beta-Si$_{3}$N$_{4}$ in P6$_{3}$/m, no. 176, Pb$_{Si}$, charge -2, atom: Pb with 4 N at 2.23 to 2.59 Å, part of the defect / PBEsol ΔSCF on r²SCAN geometries (remark: such values missed their lab check, which had only other elements; the frozen core may make Pb's shifts too large) / Pb 4f binding energy minus that of lead substituting for silicon in charge state 0: -2.06 eV
monoclinic HfO$_{2}$ in P2$_{1}$/c, no. 14, Pb$_{Hf}$, charge -2, atom: Pb with 7 O at 2.25 to 2.55 Å, part of the defect / PBEsol ΔSCF on r²SCAN geometries (remark: such values missed their lab check, which had only other elements; the frozen core may make Pb's shifts too large) / Pb 4f binding energy minus that of lead substituting for hafnium in charge state 0: -1.66 eV
monoclinic ZrO$_{2}$, Pb$_{Zr}$, charge -2, atom: Pb with 7 O at 2.26 to 2.56 Å, part of the defect / HSE06 ΔSCF on r²SCAN geometries (remark: such values missed their lab check, which had only other elements; the frozen core may make Pb's shifts too large) / Pb 4f binding energy minus that of lead substituting for zirconium in charge state 0: -1.84 eV